α-germanium telluride, Ta_Ge defect
functional: HSE06
nearest-neighbour distance d_NN of Ta (neighbour: Te), charge +3: 2.60 angstrom
displacement of Ta from the lattice site in charge state +3: 2.74 angstrom
nearest-neighbour distance d_NN of Ta (neighbour: Te), charge +1: 2.64 angstrom
displacement of Ta from the lattice site in charge state +1: 2.84 angstrom
nearest-neighbour distance d_NN of Ta (neighbour: Ge), charge 0: 2.65 angstrom
displacement of Ta from the lattice site in charge state 0: 2.81 angstrom

zinc telluride (ZnTe), Ta_Zn defect
functional: DD-RSH-CAM
nearest-neighbour distance d_NN of Ta (neighbour: Te), charge +2: 2.66 angstrom
displacement of Ta from the lattice site in charge state +2: 0.08 angstrom
nearest-neighbour distance d_NN of Ta (neighbour: Te), charge +1: 2.70 angstrom
displacement of Ta from the lattice site in charge state +1: 0.06 angstrom
nearest-neighbour distance d_NN of Ta (neighbour: Te), charge 0: 2.71 angstrom
displacement of Ta from the lattice site in charge state 0: 0.19 angstrom